First-principles data

* GaAl2P3 (10-10) surface (P31m), 11.6 Å film: optB88-vdW (remark: doubtful: it includes the strain energy of another functional's geometry) surface energy per unit area 0.9 J m-2
* AuCu2 (001) surface (I4_1/amd), 23.0 Å film: PBEsol surface energy per unit area 1.3 J m-2